Q: What does BEEF-vdW give for CuAl4 [R-3m]?
A: The resistivity times mean free path, ρλ (along c) is 7.995 10⁻¹⁶ Ω m².

Task: estimate the r2SCAN result for CaZn2GaSi [I-4m2] (on the lattice of CaZn2AlSi).
Answer: resistivity times mean free path, ρλ (along c) 122.0 10⁻¹⁶ Ω m²

Q: What does r2SCAN give for Zr3MoRh2 [P4/mmm]?
A: The resistivity times mean free path, ρλ (along c) is 17.99 10⁻¹⁶ Ω m².

Task: estimate the r2SCAN result for SrMgAu2 [P4/mmm] (in the CaMgAu2 lattice).
Answer: resistivity times mean free path, ρλ (along c) 9.463 10⁻¹⁶ Ω m²

Q: What does r2SCAN give for ScTiN [P-6m2] (on the lattice of ScZrN)?
A: The resistivity times mean free path, ρλ (along c) is 42.61 10⁻¹⁶ Ω m².

Task: estimate the r2SCAN result for Mg2B [R-3m].
Answer: resistivity times mean free path, ρλ (along c) 16.25 10⁻¹⁶ Ω m²

Task: estimate the PBEsol result for ZrHfSn [P4/nmm].
Answer: resistivity times mean free path, ρλ (along c) 38.70 10⁻¹⁶ Ω m²

Task: estimate the r2SCAN result for TaWSi2As2 [P4mm].
Answer: resistivity times mean free path, ρλ (along c) 36.13 10⁻¹⁶ Ω m²

Task: estimate the r2SCAN result for SrMgPtGe2 [I-4m2].
Answer: resistivity times mean free path, ρλ (along c) 23.87 10⁻¹⁶ Ω m²

Q: What does r2SCAN give for BaPtSn3 [I4mm] (in the BaPtGe3 lattice)?
A: The resistivity times mean free path, ρλ (along c) is 21.70 10⁻¹⁶ Ω m².

Q: What does r2SCAN give for Y2ScInO [P4/mmm]?
A: The resistivity times mean free path, ρλ (along c) is 14.41 10⁻¹⁶ Ω m².

Task: estimate the PBEsol result for Pt3Cd2 [P-3m1].
Answer: resistivity times mean free path, ρλ (along c) 14.69 10⁻¹⁶ Ω m²

Task: estimate the r2SCAN result for Hf4GaSi [I422].
Answer: resistivity times mean free path, ρλ (along c) 8.964 10⁻¹⁶ Ω m²

Q: What does PBEsol give for BaAuCuGe2 [I-4m2]?
A: The resistivity times mean free path, ρλ (along c) is 12.51 10⁻¹⁶ Ω m².

Q: What does r2SCAN give for MgGa2 [P-62m]?
A: The resistivity times mean free path, ρλ (along c) is 6.567 10⁻¹⁶ Ω m².

Q: What does r2SCAN give for Ca2PtAuN [P4/mmm]?
A: The resistivity times mean free path, ρλ (along c) is 7.721 10⁻¹⁶ Ω m².

Q: What does r2SCAN give for Si2CGe [P-4m2] (P = 2.5 GPa)?
A: The resistivity times mean free path, ρλ (along c) is 77.87 10⁻¹⁶ Ω m².

Task: estimate the r2SCAN result for AlGa [P-6m2].
Answer: resistivity times mean free path, ρλ (along c) 4.181 10⁻¹⁶ Ω m²

Q: What does PBEsol give for dimagnesium silicide (Mg2Si) [P4/nmm]?
A: The resistivity times mean free path, ρλ (along c) is 33.89 10⁻¹⁶ Ω m².

Task: estimate the r2SCAN result for CaRu2Ge2 [I4/mmm].
Answer: resistivity times mean free path, ρλ (along c) 41.46 10⁻¹⁶ Ω m²

Task: estimate the r2SCAN result for YSc2Au3 [P4/mmm].
Answer: resistivity times mean free path, ρλ (along c) 21.69 10⁻¹⁶ Ω m²

Task: estimate the PBEsol result for SrZnSn3 [I4mm].
Answer: resistivity times mean free path, ρλ (along c) 57.36 10⁻¹⁶ Ω m²

Q: What does PBEsol give for Cu3Al2 [I4/mmm] (in the Pd3Al2 lattice)?
A: The resistivity times mean free path, ρλ (along c) is 11.84 10⁻¹⁶ Ω m².

Task: estimate the PBEsol result for Zr2TiRh3 [P4/mmm].
Answer: resistivity times mean free path, ρλ (along c) 20.95 10⁻¹⁶ Ω m²